[PBEsol] Si: silicon with 1 C, 2 O and 1 H added, and 1 Si removed, structure 47439b: total energy change from the initial state = 0.18 eV